Al substituting for Sc at the Σ5 (210)[001] symmetric tilt grain boundary in L12 Al3Sc, 0.89 solute atoms per nm² | RPBE (remark: not checked against measurements) | segregation energy from the same sort of site in bulk Al3Sc (negative if bound) at the most stable site: -0.34 eV